With r²SCAN+rVV10, we obtain for the etch step (*N)2(*NH)Hf(NH2) + HF(g) → (*N)2(*NH)HfF + NH3(g) (HF replacing NH2; Hf in place of the reacting Si atom; the site also has a dative bond to *NH) on β-Si3N4(0001) with 6.0 NH2 and 6.0 NH per nm² (1.50 nm² cell) a new Hf-F bond length in the product of 1.96 angstrom.